Simulation summary

When ordered W0.6Mo0.4Si2 (C2/m) (+0.5% uniaxial strain along [001]) is calculated with DFT-PBEsol, the longest Si bond length in the first coordination shell is 2.632 angstrom and the average transverse strain is -0.092 %.
When ordered Si1.5Ge0.5C (Cc) (+1.2% biaxial strain in the (001) plane) is calculated with DFT-r2SCAN, the longest Si bond length in the first coordination shell is 2.048 angstrom and the lattice strain perpendicular to the (001) planes is -0.269 %.
When HfV2TiSi8 (Cm) (+0.5% biaxial strain in the (001) plane) is calculated with DFT-r2SCAN, the longest Si bond length in the first coordination shell is 3.237 angstrom and the lattice strain perpendicular to the (001) planes is -0.309 %.
When FeB-type TiSi (Pnma) (-2.4% uniaxial strain along [010]) is calculated with DFT-PBE, the longest Si bond length in the first coordination shell is 2.796 angstrom and the average transverse strain is 0.752 %.
We ran DFT-PBE on Hf4Sn2SiGeO16 (Pmmm) and found that its longest Si bond length in the first coordination shell is 1.937 angstrom.
We ran DFT-PBEsol on SnGe2SiO8 (P2/m) (-1% biaxial strain in the (001) plane) and found that its longest Si bond length in the first coordination shell is 1.840 angstrom and its lattice strain perpendicular to the (001) planes is 1.133 %.
We ran DFT-r2SCAN on Si4CSn3 (Pm) (+2.4% uniaxial strain along [100]) and found that its longest Si bond length in the first coordination shell is 2.715 angstrom and its average transverse strain is -0.695 %.
We ran DFT-PBE on ordered NiGe0.5Si0.5 (Pmc21) and found that its longest Si bond length in the first coordination shell is 2.787 angstrom.
We ran DFT-PBEsol on TiGeSi (F222) (-0.5% biaxial strain in the (001) plane) and found that its longest Si bond length in the first coordination shell is 2.798 angstrom and its lattice strain perpendicular to the (001) planes is 0.199 %.
We ran DFT-r2SCAN on Ru2IrNiSi8 (P2/m) (+1% biaxial strain in the (001) plane) and found that its longest Si bond length in the first coordination shell is 2.947 angstrom and its lattice strain perpendicular to the (001) planes is -1.250 %.
We ran DFT-PBEsol on ScSi2NbTe8 (Cm) (-1.5% uniaxial strain along [010]) and found that its longest Si bond length in the first coordination shell is 2.728 angstrom.
When ordered Si0.5Ge0.25Sn0.25 (Pmm2) is calculated with DFT (LDA), the longest Si bond length in the first coordination shell is 2.543 angstrom.
We ran DFT-PBE on SnSi3O8 (Pmm2) (+2% uniaxial strain along [001]) and found that its longest Si bond length in the first coordination shell is 1.926 angstrom and its average transverse strain is -0.695 %.
When thortveitite-type In2Si2O7 (+2% biaxial strain in the (001) plane) is calculated with DFT-PBEsol, the longest Si bond length in the first coordination shell is 1.648 angstrom and the lattice strain perpendicular to the (001) planes is -2.204 %.
We ran DFT-PBEsol on SiCO4 (C2221) (-1.2% uniaxial strain along [001]) and found that its longest Si bond length in the first coordination shell is 1.638 angstrom and its average transverse strain is 0.163 %.
When PtPd2Ni3Si3 (Amm2) (+1.6% biaxial strain in the (010) plane) is calculated with DFT-PBE, the longest Si bond length in the first coordination shell is 2.650 angstrom and the lattice strain perpendicular to the (010) planes is -1.901 %.
When ordered Hf0.125Ti0.875Si (Cm) (-1.6% uniaxial strain along [010]) is calculated with DFT-r2SCAN, the longest Si bond length in the first coordination shell is 2.821 angstrom and the average transverse strain is 0.475 %.
We ran DFT-PBEsol on TiMoSi4 (Amm2) (-1.6% uniaxial strain along [100]) and found that its longest Si bond length in the first coordination shell is 2.805 angstrom and its average transverse strain is 0.772 %.
We ran DFT-r2SCAN on SnSi3C2Ge2 (Cm) (+1% biaxial strain in the (001) plane) and found that its longest Si bond length in the first coordination shell is 2.130 angstrom and its lattice strain perpendicular to the (001) planes is -0.564 %.
We ran DFT-PBEsol on ordered Pt2Ge0.25Si0.75 (P2/m) (+1% biaxial strain in the (001) plane) and found that its longest Si bond length in the first coordination shell is 2.501 angstrom and its lattice strain perpendicular to the (001) planes is -0.993 %.
When GeSi2O6 (C2) (-1% biaxial strain in the (001) plane) is calculated with DFT-r2SCAN, the longest Si bond length in the first coordination shell is 1.624 angstrom and the lattice strain perpendicular to the (001) planes is 0.363 %.
When TaWMo2Si8 (Cmm2) (at 3 GPa) is calculated with DFT-PBEsol, the longest Si bond length in the first coordination shell is 2.640 angstrom and the change in cell volume is -1.354 %.
We ran DFT-PBE on ordered Zr0.5Ti0.5Si (Pmmm) (at 6 GPa) and found that its longest Si bond length in the first coordination shell is 2.891 angstrom and its change in cell volume is -4.776 %.
When Co2NiSi6 (Immm) (at 8 GPa) is calculated with DFT-PBEsol, the longest Si bond length in the first coordination shell is 2.655 angstrom and the change in cell volume is -3.814 %.